Calculated properties

Calculations on a-Ge0.44As0.26Se0.2Te0.1 with r2SCAN+rVV10 (remark: a learned potential made the glass; this method failed its lab check; its conductivities tend to be low) yield a thermal conductivity (Allen-Feldman, 600 K) of 0.200 W/mK.
With r2SCAN+rVV10, we obtain for a-Hf0.76Al0.19Nb0.05Ox (remark: a learned potential made the glass) an electronic dielectric constant εel of 4.19 and a total static dielectric constant of 18.0.
Calculations on a-Ti0.61Bi0.39O1.8 with r2SCAN+rVV10 (remark: a learned potential made the glass; this method failed its lab check; its conductivities tend to be low) yield a κAF(300 K) of 0.812 W/mK and a thermal diffusivity at 300 K of 0.338 mm²/s.
Calculations on amorphous indium gallium oxide (In0.52Ga0.48O1.5) with r2SCAN with HSE06's shift (remark: a learned potential made the glass) yield a refractive index at 633 nm of 2.012.